Computed values

Co2ZrY (P4/mmm, #123) by HSE12s -> DOS near EF (about ±0.2 eV) 0.459 states/eV per atom, electron spin polarization in an energy window around EF 15.10 %, maximum local spin moment 1.725 Bohr magnetons
Rh3La2Ge (R-3m, #166), In-for-Ge substitution, substituted fraction x = 1/4 by HSE12 -> DOS near EF (about ±0.4 eV) 0.359 states/eV per atom